Within scalar-relativistic r2SCAN, an isolated system of one neutral sodium atom and one neutral technetium atom (lowest state found, repulsive part of V(R), classical collision of moving Tc with stationary Na, lab-frame projectile energy) (remark: not checked against measurements) is found to have a nuclear stopping cross section (at 526 eV) of 555 eV Å², a nuclear stopping cross section (at 1578 eV) of 942 eV Å², a nuclear stopping cross section (at 5259 eV) of 1550 eV Å² and a nuclear stopping cross section (at 15776 eV) of 2200 eV Å².
an isolated system of one neutral hydrogen atom and one neutral aluminum atom (lowest state found, repulsive part of V(R), classical collision of moving Al with stationary H, lab-frame projectile energy) was studied in scalar-relativistic r2SCAN (remark: not checked against measurements), where its nuclear stopping cross section (at 2777 eV) equals 124 eV Å², its nuclear stopping cross section (at 8330 eV) equals 130 eV Å² and its nuclear stopping cross section (at 27767 eV) equals 122 eV Å².
an isolated system of one neutral phosphorus atom and one neutral indium atom (lowest state found, repulsive part of V(R), classical collision of moving In with stationary P, lab-frame projectile energy) was studied in scalar-relativistic r2SCAN (remark: not checked against measurements), where its nuclear stopping cross section (at 471 eV) equals 609 eV Å², its nuclear stopping cross section (at 1412 eV) equals 1120 eV Å², its nuclear stopping cross section (at 4707 eV) equals 1970 eV Å² and its nuclear stopping cross section (at 14121 eV) equals 2840 eV Å².
an isolated pair of neutral Sc and Cu atoms (lowest electronic state found, classical scattering by the repulsive part of the potential, Sc striking Cu at rest, by laboratory energy) was studied in scalar-relativistic r2SCAN (remark: not checked against measurements), where its nuclear stopping cross section (at 171 eV) equals 263 eV Å², its nuclear stopping cross section (at 512 eV) equals 475 eV Å², its nuclear stopping cross section (at 1707 eV) equals 844 eV Å² and its nuclear stopping cross section (at 5122 eV) equals 1290 eV Å².
an isolated pair of neutral As and Sb atoms (lowest electronic state found, classical scattering by the repulsive part of the potential, As striking Sb at rest, by laboratory energy) was studied in scalar-relativistic r2SCAN (remark: not checked against measurements), where its nuclear stopping cross section (at 162 eV) equals 362 eV Å², its nuclear stopping cross section (at 485 eV) equals 691 eV Å², its nuclear stopping cross section (at 1615 eV) equals 1290 eV Å² and its nuclear stopping cross section (at 4846 eV) equals 2020 eV Å².
Within scalar-relativistic r2SCAN, an isolated system of one neutral hydrogen atom and one neutral iron atom (lowest state found, repulsive part of V(R), classical collision of moving Fe with stationary H, lab-frame projectile energy) (remark: not checked against measurements) is found to have a nuclear stopping cross section (at 5640 eV) of 147 eV Å², a nuclear stopping cross section (at 16921 eV) of 205 eV Å², a nuclear stopping cross section (at 56402 eV) of 237 eV Å² and a nuclear stopping cross section (at 169205 eV) of 204 eV Å².
an isolated pair of neutral B and Te atoms (lowest electronic state found, classical scattering by the repulsive part of the potential, B striking Te at rest, by laboratory energy) was studied in scalar-relativistic r2SCAN (remark: not checked against measurements), where its nuclear stopping cross section (at 108 eV) equals 43.7 eV Å², its nuclear stopping cross section (at 325 eV) equals 72.1 eV Å², its nuclear stopping cross section (at 1085 eV) equals 111 eV Å² and its nuclear stopping cross section (at 3254 eV) equals 140 eV Å².
an isolated system of one neutral lanthanum atom and one neutral osmium atom (lowest state found, repulsive part of V(R), classical collision of moving La with stationary Os, lab-frame projectile energy) was studied in scalar-relativistic r2SCAN (remark: not checked against measurements), where its nuclear stopping cross section (at 173 eV) equals 449 eV Å², its nuclear stopping cross section (at 519 eV) equals 935 eV Å², its nuclear stopping cross section (at 1730 eV) equals 1870 eV Å² and its nuclear stopping cross section (at 5191 eV) equals 3170 eV Å².
an isolated system of one neutral xenon atom and one neutral hafnium atom (lowest state found, repulsive part of V(R), classical collision of moving Hf with stationary Xe, lab-frame projectile energy) was studied in scalar-relativistic r2SCAN (remark: not checked against measurements), where its nuclear stopping cross section (at 236 eV) equals 692 eV Å², its nuclear stopping cross section (at 708 eV) equals 1300 eV Å², its nuclear stopping cross section (at 2359 eV) equals 2430 eV Å² and its nuclear stopping cross section (at 7078 eV) equals 4090 eV Å².
Within scalar-relativistic r2SCAN, an isolated system of one neutral sodium atom and one neutral barium atom (lowest state found, repulsive part of V(R), classical collision of moving Ba with stationary Na, lab-frame projectile energy) (remark: not checked against measurements) is found to have a nuclear stopping cross section (at 697 eV) of 681 eV Å², a nuclear stopping cross section (at 2092 eV) of 1160 eV Å², a nuclear stopping cross section (at 6973 eV) of 1940 eV Å² and a nuclear stopping cross section (at 20920 eV) of 2720 eV Å².
Within scalar-relativistic r2SCAN, an isolated pair of neutral S and V atoms (lowest electronic state found, classical scattering by the repulsive part of the potential, V striking S at rest, by laboratory energy) (remark: not checked against measurements) is found to have a nuclear stopping cross section (at 259 eV) of 382 eV Å², a nuclear stopping cross section (at 777 eV) of 690 eV Å², a nuclear stopping cross section (at 2589 eV) of 1090 eV Å² and a nuclear stopping cross section (at 7767 eV) of 1470 eV Å².
an isolated system of one neutral yttrium atom and one neutral iodine atom (lowest state found, repulsive part of V(R), classical collision of moving Y with stationary I, lab-frame projectile energy) was studied in scalar-relativistic r2SCAN (remark: not checked against measurements), where its nuclear stopping cross section (at 170 eV) equals 484 eV Å², its nuclear stopping cross section (at 510 eV) equals 879 eV Å², its nuclear stopping cross section (at 1701 eV) equals 1570 eV Å² and its nuclear stopping cross section (at 5102 eV) equals 2500 eV Å².
an isolated system of one neutral indium atom and one neutral tantalum atom (lowest state found, repulsive part of V(R), classical collision of moving Ta with stationary In, lab-frame projectile energy) was studied in scalar-relativistic r2SCAN (remark: not checked against measurements), where its nuclear stopping cross section (at 258 eV) equals 667 eV Å², its nuclear stopping cross section (at 773 eV) equals 1290 eV Å², its nuclear stopping cross section (at 2576 eV) equals 2470 eV Å² and its nuclear stopping cross section (at 7728 eV) equals 4200 eV Å².
Within scalar-relativistic r2SCAN, an isolated pair of neutral H and Cd atoms (lowest electronic state found, classical scattering by the repulsive part of the potential, Cd striking H at rest, by laboratory energy) (remark: not checked against measurements) is found to have a nuclear stopping cross section (at 11252 eV) of 213 eV Å², a nuclear stopping cross section (at 33757 eV) of 311 eV Å², a nuclear stopping cross section (at 112522 eV) of 381 eV Å² and a nuclear stopping cross section (at 337565 eV) of 365 eV Å².
Within scalar-relativistic r2SCAN, an isolated system of one neutral chromium atom and one neutral tungsten atom (lowest state found, repulsive part of V(R), classical collision of moving W with stationary Cr, lab-frame projectile energy) (remark: not checked against measurements) is found to have a nuclear stopping cross section (at 454 eV) of 592 eV Å², a nuclear stopping cross section (at 1361 eV) of 1190 eV Å², a nuclear stopping cross section (at 4536 eV) of 2350 eV Å² and a nuclear stopping cross section (at 13607 eV) of 3860 eV Å².
an isolated system of one neutral nitrogen atom and one neutral titanium atom (lowest state found, repulsive part of V(R), classical collision of moving N with stationary Ti, lab-frame projectile energy) was studied in scalar-relativistic r2SCAN (remark: not checked against measurements), where its nuclear stopping cross section (at 129 eV) equals 87.4 eV Å², its nuclear stopping cross section (at 388 eV) equals 156 eV Å², its nuclear stopping cross section (at 1293 eV) equals 238 eV Å² and its nuclear stopping cross section (at 3878 eV) equals 286 eV Å².